Within r2SCAN meta-GGA, BaO9Pb2Zr3 in C2, #5 is found to have an energy relative to the composition-weighted average of PbZrO3 and BaZrO3 in their Amm2 forms of 2.628 meV atom⁻¹.